First-principles data

At the HSEsol+SOC level, SnCuIrHf (I-4m2) shows a calculated direct band gap of 1.380 eV. According to HSE06 hybrid DFT, LuLiTe$_{2}$ (P3m1) has a calculated direct band gap of 3.134 eV and a harmonic average of the effective mass of holes over crystal directions of 0.325 m₀. At the LC-ωPBE level, PdRb$_{2}$F$_{3}$I (Amm2) shows a calculated direct band gap of 7.236 eV. According to M11, SnPtTi (F-43m) (keeping the TiPtGe lattice) has a calculated direct band gap of 7.278 eV.